LDA run on rutile HfO2 (P42/mnm) finished: calculated band gap Eg = 3.68 eV [experiment: HfO2 (monoclinic, P21/c): band gap 5.7 eV]